First-principles data

Formula  Space group  Method  Result
TlHgNpBr6  No. 149  r2SCAN+rVV10 shifted to the HSE06 gap  n⊥c (λ = 589 nm) 2.29; c-axis refractive index at 589 nm 2.96
NiFeO3  No. 146  r2SCAN+U shifted to the HSE06 gap  n⊥c (λ = 589 nm) 3.29; c-axis refractive index at 589 nm 3.64
Tl2Ti2O7  No. 12  r2SCAN shifted to the HSE06 gap  index of refraction at 589 nm for light polarized 29° from the c-axis 2.16; n (E ∥ b, λ = 589 nm) 2.18; refractive index at 589 nm for light polarized at 18° to a 2.24
TmPaGe2O8  I-4m2  r2SCAN shifted to the HSE06 gap  n⊥c (λ = 589 nm) 1.93; c-axis refractive index at 589 nm 2.02
Sr3PdIrO6  No. 15  r2SCAN shifted to the HSE06 gap  n (E ∥ b, λ = 589 nm) 2.09; index of refraction at 589 nm for light polarized 40° from the c-axis 2.26; refractive index at 589 nm for light polarized at 39° to a 2.63
Mg4Se3S  Pmn21  r2SCAN+rVV10 shifted to the HSE06 gap  refractive index for 589 nm light polarised parallel to the a-axis 2.13; n (E ∥ b, λ = 589 nm) 2.13; c-axis refractive index at 589 nm 2.15
Tl3BiS3  No. 11  r2SCAN shifted to the HSE06 gap + spin-orbit coupling  index of refraction at 589 nm for light polarized 10° from the c-axis 4.30; 589 nm index of refraction with vibration direction approximately normal to (100) 4.34; n (E ∥ b, λ = 589 nm) 4.37
Li2SrPaF8  No. 82  r2SCAN shifted to the HSE06 gap  n⊥c (λ = 589 nm) 1.48; c-axis refractive index at 589 nm 1.50
NiCrV4O12  No. 1  r2SCAN+U shifted to the HSE06 gap  refractive index at 589 nm for light polarized at 36° to a 2.21; principal refractive index at 589 nm (19° from b) 2.33; index of refraction at 589 nm for light polarized 11° from the c-axis 2.59
BaPbIn2Br6  No. 146  r2SCAN shifted to the HSE06 gap + spin-orbit coupling  n⊥c (λ = 589 nm) 2.32; c-axis refractive index at 589 nm 2.38
Ba5Ga2Se8  No. 64  r2SCAN+rVV10 shifted to the HSE06 gap  refractive index for 589 nm light polarised parallel to the a-axis 2.56; n (E ∥ b, λ = 589 nm) 2.50; c-axis refractive index at 589 nm 2.53
RbPaBi2  R-3m  r2SCAN shifted to the HSE06 gap + spin-orbit coupling  n⊥c (λ = 589 nm) 3.62; c-axis refractive index at 589 nm 3.19
FrLaZnSe3  No. 63  r2SCAN+rVV10 shifted to the HSE06 gap  refractive index for 589 nm light polarised parallel to the a-axis 2.44; n (E ∥ b, λ = 589 nm) 2.31; c-axis refractive index at 589 nm 2.45
Li3Ca2US6  No. 12  r2SCAN shifted to the HSE06 gap  refractive index n for 589 nm light polarised normal to (001) 2.30; refractive index for 589 nm light polarised parallel to the a-axis 2.33; n (E ∥ b, λ = 589 nm) 2.33
NaTl2PaBr8  P2/m  r2SCAN+rVV10 shifted to the HSE06 gap  refractive index at 589 nm for light polarized at 35° to a 2.06; n (E ∥ b, λ = 589 nm) 2.12; index of refraction at 589 nm for light polarized 35° from the c-axis 2.26
Ag3InF8  No. 1  r2SCAN shifted to the HSE06 gap  index of refraction at 589 nm for light polarized 16° from the c-axis 0.47; refractive index at 589 nm for light polarized at 13° to a 0.76; principal refractive index at 589 nm approximately along b* 1.44
CaYCuTeSe2  Cmcm  r2SCAN+rVV10 shifted to the HSE06 gap  refractive index for 589 nm light polarised parallel to the a-axis 2.95; n (E ∥ b, λ = 589 nm) 2.94; c-axis refractive index at 589 nm 3.03
LiYHf2N4  No. 63  r2SCAN shifted to the HSE06 gap  refractive index for 589 nm light polarised parallel to the a-axis 3.42; n (E ∥ b, λ = 589 nm) 3.17; c-axis refractive index at 589 nm 2.86
Sr2HgO2At2  C2/m  r2SCAN+rVV10 shifted to the HSE06 gap  n (E ∥ b, λ = 589 nm) 2.25; refractive index at 589 nm for light polarized at 54° to a 2.25; index of refraction at 589 nm for light polarized 20° from the c-axis 2.36
Zn2Fe3VO8  No. 12  r2SCAN+U shifted to the HSE06 gap  index of refraction at 589 nm for light polarized 46° from the c-axis 2.32; n (E ∥ b, λ = 589 nm) 2.43; refractive index at 589 nm for light polarized at 11° to a 3.15
K2NaGaSb2  No. 72  r2SCAN+rVV10 shifted to the HSE06 gap  refractive index for 589 nm light polarised parallel to the a-axis 3.41; n (E ∥ b, λ = 589 nm) 3.26; c-axis refractive index at 589 nm 3.78
Rb2KBi  No. 194  r2SCAN+rVV10 shifted to the HSE06 gap  n⊥c (λ = 589 nm) 2.53; c-axis refractive index at 589 nm 2.39
Cs3AcBi2O6  No. 164  r2SCAN+rVV10 shifted to the HSE06 gap  n⊥c (λ = 589 nm) 2.01; c-axis refractive index at 589 nm 1.96
Ca3PuN4  No. 13  r2SCAN shifted to the HSE06 gap  index of refraction at 589 nm for light polarized 16° from the c-axis 2.40; refractive index at 589 nm for light polarized at 37° to a 2.90; n (E ∥ b, λ = 589 nm) 3.69